DFT results

Ga$_{2}$O$_{3}$ (Pbcn) by DD-r²SCANH => computed band gap 5.41 eV; vs experiment: Ga2O3 (C2/m): band gap 4.8 eV (approximate)
CNV$_{2}$W$_{2}$ (I-4m2) by LDA => computed band gap 0.00 eV
Pb3CdSnS5 (R3m) by LC-ωPBE => computed band gap 4.54 eV
FrNbSe$_{4}$Tl$_{2}$ (I-42m) by HSE06 => computed band gap 2.90 eV
Pb$_{5}$Se$_{6}$Zn (C2/m), lattice fixed to that of CdPb$_{5}$Se$_{6}$ by HSE06 => computed band gap 1.33 eV
TiSi2C3 (P3m1), at 10 GPa by evGW0@r²SCAN => computed band gap 1.77 eV
BeMg$_{3}$N$_{2}$O (P4/mmm) by HSE06 => computed band gap 2.35 eV
Rh3Ag (Cmmm) by r²SCAN+D3(BJ) => computed band gap 0.00 eV
chalcopyrite AgAlSe$_{2}$, uniaxial strain ε = -1% along [100] by HSE06 => computed band gap 2.32 eV; vs experiment: unstrained AgAlSe2 (chalcopyrite, I-42d): band gap 2.55 eV
AuBr$_{4}$Tl (C2/m), biaxially strained by -0.75% in the (010) plane by LDA => computed band gap 0.67 eV
CdIn4As4S (R3m), on the lattice of CdIn4Sb4S by r2SCAN => computed band gap 0.00 eV
Mg$_{2}$SeTe (I-42d), biaxially strained by +0.75% in the (100) plane by HSE03 => computed band gap 3.01 eV